DFT results

We ran r2SCAN on the Nb-Rh-In compound Nb$_2$Rh$_2$In (I4/mmm) and found that its volume per atom is 16.8 Å³/atom.
When ordered LiSn$_{0.5}$Ge$_{0.5}$Se$_2$ (Cm) is calculated with r2SCAN, the volume per atom is 25.0 Å³/atom.
We ran PBEsol on Ba3CaTa4Ir4 (I4mm) (+0.8% uniaxial strain along [100]) and found that its volume per atom is 25.6 Å³/atom.
When elemental nitrogen (N) (P6$_3$/mmc) (at 0.5 GPa) is calculated with LDA, the volume per atom is 16.6 Å³/atom.